Calculated properties

Pd9SrSb2 (I4_1/amd, No. 141) / r2SCAN meta-GGA / volume 18.0 Å³ per atom
Au3Pt2Sc3 (P-62m, No. 189) / r2SCAN meta-GGA / volume 18.5 Å³ per atom
Bi2Ga2Sr (P2/m, No. 10) / r²SCAN+rVV10 / volume 31.0 Å³ per atom
TaK3Se4 (Pnma, No. 62) / r²SCAN+rVV10 / volume 31.9 Å³ per atom